MnSbO3 in C2/c, spins antiparallel between neighbouring (100) planes
functional: PBEsol+U
remark: doubtful: it includes the strain energy of another functional's geometry
E − EFM (FM-initialized reference): 78.18 meV per Mn atom

titanite-type MnSi2O5, non-spin-polarized
functional: DFT (PBEsol)
E − EFM (FM-initialized reference): 2347 meV per Mn atom

manganese selenate in Cmcm, non-spin-polarized
functional: DFT (PBEsol)
remark: doubtful
E − EFM (FM-initialized reference): -394.8 meV per Mn atom

dimanganese phosphide in P-62m, non-spin-polarized
functional: r2SCAN meta-GGA
E − EFM (FM-initialized reference): 590.0 meV per Mn atom

Mn3InC in Pm-3m, non-spin-polarized
functional: r2SCAN meta-GGA
remark: doubtful: it includes the strain energy of another functional's geometry
E − EFM (FM-initialized reference): 629.9 meV per Mn atom

BaMnS3 in P63/mmc, spins antiparallel between neighbouring (0001) planes
functional: r2SCAN meta-GGA
remark: doubtful: it includes the strain energy of another functional's geometry
E − EFM (FM-initialized reference): -25.06 meV per Mn atom

Mn5Ga3Al2 in C2/m, spins antiparallel between neighbouring (010) planes
functional: DFT (PBEsol)
remark: doubtful: it includes the strain energy of another functional's geometry
E − EFM (FM-initialized reference): 113.8 meV per Mn atom

rubidium manganese bromide in P63/mmc, non-spin-polarized
functional: LDA+U
remark: doubtful: it includes the strain energy of another functional's geometry
E − EFM (FM-initialized reference): 3166 meV per Mn atom

Mn2SSe in R-3m, spins antiparallel between neighbouring (0001) planes
functional: RPBE
remark: doubtful: it includes the strain energy of another functional's geometry
E − EFM (FM-initialized reference): -159.0 meV per Mn atom

K3NaMnCl6 in R-3c, non-spin-polarized
functional: PBE+U
remark: doubtful: it includes the strain energy of another functional's geometry
E − EFM (FM-initialized reference): 4941 meV per Mn atom

MgMnZnN3 in Cc, spins antiparallel between neighbouring (001) planes
functional: r2SCAN meta-GGA
remark: doubtful: it includes the strain energy of another functional's geometry
E − EFM (FM-initialized reference): 62.21 meV per Mn atom

C15 ZrMn2 in Fd-3m, spins antiparallel between neighbouring (001) planes
functional: r2SCAN meta-GGA
remark: doubtful: it includes the strain energy of another functional's geometry
E − EFM (FM-initialized reference): -129.8 meV per Mn atom